Computed values

Calculations on InGa4As5 (I-4m2) with HSEsol yield a computed bandgap energy of 0.96 eV. When Ga0.8In0.2As (alloy, F-43m) is measured, the band gap is 1.13 eV (film, 300 K, direct; epitaxial single crystal on (100) GaAs, n = 1e17-1e18 cm-3, electroreflectance). With HSEsol+SOC, we obtain for Pb2ZnSSe2 (Imm2) a computed bandgap energy of 0.00 eV. With hybrid DFT (HSE06), we obtain for HfNb2Mo (P4/mmm) (+3% shear strain between [001] and [100]) a computed bandgap energy of 0.00 eV. Calculations on SrCaCd2 (Amm2) (on the lattice of SrCaAg2) with hybrid DFT (HSE06) yield a computed bandgap energy of 0.00 eV. Calculations on Ga2Al2PSb3 (Pmm2) (same cell size and shape as Ga2Al2PAs3) with DFT (r2SCAN) yield a computed bandgap energy of 0.40 eV. Calculations on Sn5SSe2Te2 (R3m) with HISS (remark: doubtful: this method may have relaxed the cell to another structure than the given one) yield a computed bandgap energy of 0.48 eV. Calculations on AlCl3 (R-3) (at 6 GPa) with rVV10 yield a computed bandgap energy of 4.94 eV. Calculations on In2ScAsS3 (Cm) with evGW@r²SCAN yield a computed bandgap energy of 2.27 eV. With DFT (r2SCAN), we obtain for GaAlBP3 (P3m1) (-0.75% equibiaxial strain in (0001)) a computed bandgap energy of 1.15 eV. Calculations on Sr2GeO4 (P21/m) with DD-r²SCANH yield a computed bandgap energy of 7.17 eV. With MS-PBEl, we obtain for TaMoCo4 (F-43m) a computed bandgap energy of 0.00 eV. With hybrid DFT (HSE06), we obtain for AlB2As3 (I-4m2) (at p = 5 GPa) a computed bandgap energy of 1.26 eV. Calculations on B2NP (P3m1) with LC-ωPBE yield a computed bandgap energy of 5.92 eV. With DD-r²SCANH, we obtain for Cs2LiInF6 (P-3m1) (shear strain of +2.25% between the [11-20] and [0001] directions) a computed bandgap energy of 11.21 eV. Calculations on SiC (Imm2) (at p = 10 GPa) with evGW0@r²SCAN yield a computed bandgap energy of 1.26 eV. In experiments on SiC (4H, P63mc) at ambient pressure, the band gap is 3.23 eV (approximate). Calculations on CaCu2SiO4 (I-42m) with GW (G0W0 from HSE06) (remark: doubtful: differences from other cells or methods may come from unequal k-meshes, smearings or other settings) yield a computed bandgap energy of 2.50 eV. With HSEsol, we obtain for Cu2CdGeSe3Te (Cm) a computed bandgap energy of 0.82 eV. With r²SCANh, we obtain for BaCa3Te4 (Pm-3m) a computed bandgap energy of 2.45 eV. With DFT (PBEsol), we obtain for MgAu5 (P-62m) a computed bandgap energy of 0.00 eV. Calculations on HgPO2I (P21/m) with DD-r²SCANH yield a computed bandgap energy of 2.89 eV. Calculations on BaPtZn3 (I4mm) with r²SCAN+SOC yield a computed bandgap energy of 0.00 eV. Calculations on SrBi2O6 (P-31m) with DD-RSH-CAM+SOC yield a computed bandgap energy of 4.25 eV. Experiment gives it an optical gap of 2.0 eV (diffuse reflectance). Calculations on Hg2PdCu3 (P-3m1) with DFT (r2SCAN) yield a computed bandgap energy of 0.00 eV. Calculations on Sn2Zn2SSe3 (R3m) with HISS+SOC yield a computed bandgap energy of 1.03 eV. Calculations on LiMgLaPd2 (I-4m2) with DFT (PBEsol) yield a computed bandgap energy of 0.00 eV. With hybrid DFT (HSE06), we obtain for ZnAlInTiO6 (R3) a computed bandgap energy of 4.63 eV. Calculations on Al6PAs5 (P-4m2) (at p = 3 GPa) with hybrid DFT (HSE06) yield a computed bandgap energy of 1.98 eV. Calculations on K2AuBr2Cl2 (Cmmm) (-0.5% biaxial strain in the (001) plane) with vdW-DF3-opt1 yield a computed bandgap energy of 0.00 eV. Calculations on InAl3P2As2 (R3m) (at p = 6 GPa) with hybrid DFT (HSE06) yield a computed bandgap energy of 1.83 eV. Calculations on Sr5S4Te (I4/m) with hybrid DFT (HSE06) yield a computed bandgap energy of 3.13 eV. Calculations on NaSnBr3 (Cmc21) (+1.5% equibiaxial strain in (010)) with DFT (LDA) yield a computed bandgap energy of 2.10 eV. Calculations on Y3Lu3Al2O2 (Fmmm) with WC yield a computed bandgap energy of 0.00 eV.